DFT results

Sr2Ag2ZrSe3S2 (C2/m) by OFR2 (remark: doubtful: it includes the strain energy of another functional's geometry) => formation energy referenced to the C2/m phases of Sr2Ag2ZrS5 and Sr2Ag2ZrSe5 6.027 meV per atom
Sr2Ag2ZrSe2S3 (C2/m) by HSE06 => formation energy referenced to the C2/m phases of Sr2Ag2ZrS5 and Sr2Ag2ZrSe5 10.21 meV per atom